Simulation summary

We ran r2SCAN on an interstitial O2 molecule in amorphous In-Ga-Zn oxide (In:Ga:Zn = 2:1:3) (remark: a learned potential made the glass; not checked against measurements, and a related check on crystals missed) and found that its standard deviation over sites beside voids of the effective correlation energy U is 0.33 eV.
We ran HISS on substitutional F at the O site in a-InGaZnO with In:Ga:Zn = 1:1:4 (on a fourfold-coordinated O site with Zn neighbors at 1.94, 1.99, 2.01 and 2.02 Å in the defect-free host) (remark: a learned potential made the glass; not checked against measurements; one site in one model; may include the glass's own relaxation) and found that its transition level below conduction band (+1/-1) is -0.58 eV.
When Cp adsorbed on Si-terminated hexagonal MoSi2(10-11) is calculated with optB88-vdW//rev-vdW-DF2 (remark: the same calculation in rev-vdW-DF2 missed its lab check), the formation energy (against CH4(g) and H2(g)) is 5.36 eV.
We ran HSE06 on the V_{O}–V_{O} center in rutile germanium dioxide (global-minimum configuration found for each charge state) (remark: the supercell may bias an open shell's anisotropy; not checked against measurements) and found that its change in formation energy at a hydrostatic volume change of +1.5% (charge +1, Fermi level at the valence band top) is -165 meV, its change in formation energy at +2% biaxial strain in the (001) plane (charge +1, Fermi level at the valence band top) is -570 meV and its change in formation energy at +1% strain under uniaxial stress along [100] (charge +1, Fermi level at the valence band top) is -80 meV.